r2SCAN gives rhombohedral La<sub>2</sub>SF<sub>4</sub> in R-3m, No. 166 (300 K) a lattice thermal conductivity (a) of 3.1 W/(m K), a lattice thermal conductivity (b) of 3.1 W/(m K) and a lattice thermal conductivity (c) of 2.6 W/(m K).
r2SCAN predicts that Y6MnSn2S14 in P3, no. 143 (600 K) has a lattice thermal conductivity of 0.74 W/(m K), an isotopically pure lattice thermal conductivity of 0.74 W/(m K), a lattice thermal conductivity in 100 nm grains of 0.68 W/(m K), a lattice thermal diffusivity of 0.40 mm²/s, an isochoric heat capacity of 1.83 MJ/(m³ K) and a heat capacity weighted anharmonic linewidth percent of frequency of 5.4.
r²SCAN+rVV10 gives Sr4TeSe3 in P2/c (at 600 K) a lattice thermal conductivity (a) of 3.1 W/(m K), a lattice thermal conductivity (b) of 2.9 W/(m K) and a lattice thermal conductivity (c) of 3.1 W/(m K).
r2SCAN predicts that Ba2RhNbO6 in P63/mmc (at 600 K) has a lattice thermal conductivity of 2.5 W/(m K), an isotopically pure lattice thermal conductivity of 2.5 W/(m K), a lattice thermal conductivity in 100 nm grains of 2.1 W/(m K), a lattice thermal diffusivity of 0.89 mm²/s, an isochoric heat capacity of 2.83 MJ/(m³ K) and a heat capacity weighted anharmonic linewidth percent of frequency of 3.5.
r²SCAN+rVV10 predicts that orthorhombic Ga<sub>2</sub>S<sub>3</sub> in Cmc2<sub>1</sub>, No. 36 (300 K) has a lattice thermal conductivity (a) of 3.5 W/(m K), a lattice thermal conductivity (b) of 0.98 W/(m K) and a lattice thermal conductivity (c) of 4.3 W/(m K).
r²SCAN+rVV10 predicts that orthorhombic SnCdSbAs in I2<sub>1</sub>2<sub>1</sub>2<sub>1</sub>, No. 24 (600 K) has a lattice thermal conductivity (a) of 2.0 W/(m K), a lattice thermal conductivity (b) of 2.1 W/(m K) and a lattice thermal conductivity (c) of 1.9 W/(m K).
r²SCAN+U gives rhombohedral MoNbMg<sub>2</sub>O<sub>6</sub> in R3, No. 146 (600 K) a lattice thermal conductivity (a) of 4.2 W/(m K), a lattice thermal conductivity (b) of 4.2 W/(m K) and a lattice thermal conductivity (c) of 4.5 W/(m K).
r²SCAN+U predicts that rhombohedral MnTiB<sub>2</sub>O<sub>6</sub> in R-3, No. 148 (300 K) has a lattice thermal conductivity (a) of 10 W/(m K), a lattice thermal conductivity (b) of 10 W/(m K) and a lattice thermal conductivity (c) of 7.5 W/(m K).
r²SCAN+rVV10 predicts that monoclinic MnCuCaTe<sub>3</sub> in P2<sub>1</sub>/m, No. 11 (300 K) (remark: metallic, and in good metals electrons carry most of the heat; the lattice part leaves out scattering by electrons, so may be too high) has a lattice thermal conductivity of 1.0 W/(m K), an isotopically pure lattice thermal conductivity of 1.0 W/(m K), a lattice thermal conductivity in 100 nm grains of 0.85 W/(m K), a lattice thermal diffusivity of 0.66 mm²/s, an isochoric heat capacity of 1.58 MJ/(m³ K) and a heat capacity weighted anharmonic linewidth percent of frequency of 4.5.
r2SCAN predicts that chalcopyrite AlCuSe<sub>2</sub> in I-42d, No. 122 (600 K) has a lattice thermal conductivity (a) of 2.4 W/(m K), a lattice thermal conductivity (b) of 2.4 W/(m K) and a lattice thermal conductivity (c) of 2.7 W/(m K).
r2SCAN predicts that orthorhombic perovskite RuCaO<sub>3</sub> (300 K) (remark: metallic, and in good metals electrons carry most of the heat; the lattice part leaves out scattering by electrons, so may be too high) has a lattice thermal conductivity of 8.7 W/(m K), an isotopically pure lattice thermal conductivity of 8.8 W/(m K), a lattice thermal conductivity in 100 nm grains of 6.0 W/(m K), a lattice thermal diffusivity of 3.0 mm²/s, an isochoric heat capacity of 2.92 MJ/(m³ K) and a heat capacity weighted anharmonic linewidth percent of frequency of 1.4.
r2SCAN predicts that rhombohedral Ba<sub>7</sub>SnB<sub>6</sub>O<sub>18</sub> in R-3, No. 148 (600 K) has a lattice thermal conductivity (a) of 0.80 W/(m K), a lattice thermal conductivity (b) of 0.80 W/(m K) and a lattice thermal conductivity (c) of 0.91 W/(m K).